DFT results

- 3C-silicon carbide, complex formed by N incorporated on the C sublattice and a C-on-Si antisite defect, 3C polytype, charge 0, spin 1/2, about C3v symmetry, nucleus: C with 3 C at 1.56 Å, part of the defect and with the most spin: PBEsol on HSE06 geometries ¹³C Fermi contact term a 31.0 MHz, b(¹³C) (where A∥ = a + 2b) 23.6 MHz, net unpaired spin inside the atomic Voronoi polyhedron 0.221 electrons
- C (carbon) [Fd-3m], Ni on a lattice site, charge +1, spin 1/2, about C2v symmetry, nucleus: C with 4 C at 1.52 to 1.55 Å, 3.91 Å from the atom with the most spin, mean of 2 alike: DD-PBE0 on HSE06 geometries ¹³C Fermi contact term a 22.9 MHz, b(¹³C) (where A∥ = a + 2b) 4.01 MHz, net unpaired spin inside the atomic Voronoi polyhedron 0.029 electrons